Computed values

Compound; Symmetry; Functional; Remark; Result
Fe1 Ni6 Pt1; P4/mmm; PET-OMat-S (machine-learned potential); -; "c44 120.8 GPa; Hill-averaged Poisson ratio 0.300; isotropic aggregate V_P 5.368 km/s; transverse elastic wave velocity in the polycrystal 2.870 km/s; elastic Debye temperature θ_D 422.1 K"
Co2 Mn1 Ni1; I4/mmm; SevenNet-0 (machine-learned potential); doubtful: it relaxed to a cell whose proportions differ from the given one's by over 8%; "c44 56.07 GPa; Hill-averaged Poisson ratio 0.323; isotropic aggregate V_P 4.208 km/s; transverse elastic wave velocity in the polycrystal 2.154 km/s; elastic Debye temperature θ_D 323.1 K"
Ni6AlSn2; P-62m; MACE-MPA-0 (machine-learned potential); -; c44 51.36 GPa
Co1 Ru1 Si4; R-3m; PET-OMat-S (machine-learned potential); -; "c44 67.81 GPa; Hill-averaged Poisson ratio 0.371; isotropic aggregate V_P 6.379 km/s; transverse elastic wave velocity in the polycrystal 2.888 km/s; elastic Debye temperature θ_D 401.7 K"